With r²SCAN+rVV10, we obtain for the (110) surface of C16H6O8Zn2 in C2/c (ending in O over O and H, from the bulk band edges) an ionization potential (IP) of 6.32 eV.
With HSE06, we obtain for a (100)-oriented surface of cubic TiVF<sub>6</sub> in Fm-3m (F termination above TiVF<sub>4</sub>, from the bulk band edges) an ionization potential (IP) of 5.82 eV.
Calculations on a (010)-oriented surface of monoclinic strontium gallate (SrGa<sub>2</sub>O<sub>4</sub>) in P2<sub>1</sub>/c (O termination above 2 O, from the bulk band edges) with HSE06 yield an ionization potential (IP) of 7.84 eV.
Calculations on a (10-11)-oriented surface of trigonal calcium arsenide (Ca<sub>3</sub>As<sub>2</sub>) in P-3m1 (Ca termination above As, from the bulk band edges) with HSE06 yield an ionization potential (IP) of 3.15 eV.
Calculations on a (102)-oriented surface of tetragonal ordered Mg<sub>0.5</sub>Cd<sub>0.25</sub>Zn<sub>0.25</sub>Se in I-42m (Mg<sub>2</sub>CdZnSe<sub>4</sub> termination above Mg<sub>2</sub>CdZnSe<sub>4</sub>, from the bulk band edges) with r²SCAN+rVV10 yield an ionization potential (IP) of 6.30 eV.
Calculations on the (102) facet of diaboleite (Pb2Cu(OH)4Cl2) (Pb-terminated, with 2 O beneath, from the bulk band edges) with r²SCAN+rVV10 yield an ionization potential (IP) of 5.31 eV.
With HSE06, we obtain for the (110) surface of rock-salt CaSe in Fm-3m (ending in CaSe over CaSe, from the bulk band edges) an ionization potential (IP) of 5.27 eV.
With HSE06, we obtain for the (20-21) surface of SrMn2Sb2 in P-3m1 (ending in half a plane of Sr over Mn, from the bulk band edges) an ionization potential (IP) of 3.53 eV.
Calculations on a (101)-oriented surface of tetragonal MgBeSn<sub>2</sub>P<sub>4</sub> in I-4 (half a plane of Mg termination above P, from the bulk band edges) with r2SCAN yield an ionization potential (IP) of 4.97 eV.
Calculations on a (10-10)-oriented surface of trigonal ordered Mg<sub>0.2</sub>Zn<sub>0.8</sub>O in P3m1 (Zn<sub>5</sub>O<sub>5</sub> termination above Mg<sub>2</sub>Zn<sub>3</sub>O<sub>5</sub>, from the bulk band edges) with HSE06 yield an ionization potential (IP) of 6.97 eV.
With r2SCAN, we obtain for a (010)-oriented surface of orthorhombic zinc selenite (ZnSeO<sub>3</sub>) in Pbca (O termination above Se, from the bulk band edges) an ionization potential (IP) of 6.70 eV.
With HSE06, we obtain for a (011)-oriented surface of triclinic C<sub>13</sub>H<sub>10</sub>CdFNO<sub>5</sub> in P-1 (H termination above CH<sub>2</sub>, from the bulk band edges) an ionization potential (IP) of 6.96 eV.
Calculations on a (12-1)-oriented surface of monoclinic BaMgMnF<sub>7</sub> in P2<sub>1</sub>/c (4 F termination above F, from the bulk band edges) with HSE06 yield an ionization potential (IP) of 8.38 eV.
Calculations on the (10-13) surface of CdI2-type VI2 in P-3m1 (ending in I over I, V and I, from the bulk band edges) with HSE06 yield an ionization potential (IP) of 6.70 eV.
With r²SCAN+rVV10, we obtain for a (11-1)-oriented surface of monoclinic Cu<sub>2</sub>CdGeTe<sub>2</sub>Se<sub>2</sub> in C2 (CuSe termination above CuTe, from the bulk band edges) an ionization potential (IP) of 5.38 eV.
As measured, ZnO (zincite, P63mc) has an ionisation energy of 7.8 eV (film, nanostructure, nanocrystalline coating, surface not cleaned in vacuum, XPS valence band edge). Calculations on a (10-10)-oriented surface of hexagonal zinc oxide (ZnO) in P6<sub>3</sub>mc (ZnO termination above Zn<sub>2</sub>O<sub>2</sub>, from the bulk band edges) with HSE06 yield an ionization potential (IP) of 6.86 eV.
With r²SCAN+rVV10, we obtain for the (103) surface of Ge4SeS3 in Pm (ending in S (out of GeSeS) over Ge, Ge, half a plane of S and GeSeS, from the bulk band edges) an ionization potential (IP) of 4.94 eV.
With r2SCAN, we obtain for a (101)-oriented surface of alpha-potassium bifluoride in I4/mcm (half a plane of K termination above F, from the bulk band edges) an ionization potential (IP) of 7.64 eV.
Calculations on the (0001) surface of Mn2Ga2S5 in P-3m1 (ending in S over Ga, from the bulk band edges) with r²SCAN+rVV10 yield an ionization potential (IP) of 4.68 eV.
With r²SCAN+rVV10, we obtain for a (0001)-oriented surface of hexagonal indium monotelluride (InTe) in P6<sub>3</sub>/mmc (Te termination above In, from the bulk band edges) an ionization potential (IP) of 4.89 eV.
Calculations on a (100)-oriented surface of orthorhombic stannous sulfate (SnSO<sub>4</sub>) in Pnma (O (out of SO) termination above S (out of SO) and 2 O, from the bulk band edges) with r²SCAN+rVV10 yield an ionization potential (IP) of 8.26 eV.
With HSE06, we obtain for a (001)-oriented surface of chalcopyrite-type zinc tin antimonide (half a plane of Sb termination above ZnSn, from the bulk band edges) an ionization potential (IP) of 4.77 eV.
With r2SCAN, we obtain for a (10-10)-oriented surface of trigonal SrCu<sub>2</sub>GeS<sub>4</sub> in P3<sub>2</sub>21 (S termination above S and Sr, from the bulk band edges) an ionization potential (IP) of 4.94 eV.
With r2SCAN, we obtain for a (01-1)-oriented surface of triclinic ordered CaZr<sub>0.25</sub>Ti<sub>0.75</sub>SiO<sub>5</sub> in P-1 (O termination above O and Ca<sub>2</sub>Si<sub>2</sub>O<sub>2</sub>, from the bulk band edges) an ionization potential (IP) of 7.95 eV.